[DFT (r2SCAN)] Na3EuF6 (space group R-3): average QTAIM charge of Na = 0.90 e, average QTAIM charge of Eu = 2.28 e, average QTAIM charge of F = -0.83 e
[r²SCAN+U] AlVO3 (space group P21/m): average QTAIM charge of Al = 2.58 e, average QTAIM charge of V = 1.94 e, average QTAIM charge of O = -1.51 e
[r²SCAN+U+rVV10] MgCo5MnO12 (space group P1): average QTAIM charge of Mg = 1.77 e, average QTAIM charge of Co = 1.60 e, average QTAIM charge of Mn = 2.00 e, average QTAIM charge of O = -0.98 e
[DFT (r2SCAN)] SrCaPtGa (space group Amm2): average QTAIM charge of Sr = 1.32 e, average QTAIM charge of Ca = 1.35 e, average QTAIM charge of Pt = -1.89 e, average QTAIM charge of Ga = -0.77 e
[DFT (r2SCAN)] Ba4MgAg (space group P4/mmm): average QTAIM charge of Ba = 0.69 e, average QTAIM charge of Mg = -1.25 e, average QTAIM charge of Ag = -1.51 e
[DFT (r2SCAN)] Ag8SiS6 (space group Pna21): average QTAIM charge of Ag = 0.40 e, average QTAIM charge of Si = 2.67 e, average QTAIM charge of S = -0.98 e
[DFT (r2SCAN)] Cr2NiIr9 (space group P4/mmm): average QTAIM charge of Cr = 1.15 e, average QTAIM charge of Ni = 0.38 e, average QTAIM charge of Ir = -0.30 e
[DFT (r2SCAN)] CsBO2 (space group R-3c): average QTAIM charge of Cs = 0.88 e, average QTAIM charge of B = 2.40 e, average QTAIM charge of O = -1.64 e
[DFT (r2SCAN)] Sc4Pd3Cu (space group P4/mmm): average QTAIM charge of Sc = 1.57 e, average QTAIM charge of Pd = -1.62 e, average QTAIM charge of Cu = -1.44 e
[r²SCAN+rVV10] C26H20N6 (space group P-1): average QTAIM charge of C = 0.23 e, average QTAIM charge of H = 0.11 e, average QTAIM charge of N = -1.35 e
[DFT (r2SCAN)] Ca2AgZn3Sn4 (space group P-4m2): average QTAIM charge of Ca = 1.43 e, average QTAIM charge of Ag = -0.45 e, average QTAIM charge of Zn = -0.14 e, average QTAIM charge of Sn = -0.50 e
[DFT (r2SCAN)] PbRhIO6 (space group P312): average QTAIM charge of Pb = 1.59 e, average QTAIM charge of Rh = 1.45 e, average QTAIM charge of I = 3.41 e, average QTAIM charge of O = -1.08 e
[DFT (r2SCAN)] TiNi2ZnAl4 (space group I4/mmm): average QTAIM charge of Ti = 1.00 e, average QTAIM charge of Ni = -2.27 e, average QTAIM charge of Zn = -0.85 e, average QTAIM charge of Al = 1.10 e
[r²SCAN+U+rVV10] TlAg2MoCl6 (space group R-3): average QTAIM charge of Tl = 0.78 e, average QTAIM charge of Ag = 0.61 e, average QTAIM charge of Mo = 1.76 e, average QTAIM charge of Cl = -0.62 e
[DFT (r2SCAN)] La3Pd4Al4 (space group I-43m): average QTAIM charge of La = 1.46 e, average QTAIM charge of Pd = -2.46 e, average QTAIM charge of Al = 1.36 e
[DFT (r2SCAN)] La2NiPdGe2 (space group P-6m2): average QTAIM charge of La = 1.57 e, average QTAIM charge of Ni = -0.58 e, average QTAIM charge of Pd = -0.92 e, average QTAIM charge of Ge = -0.82 e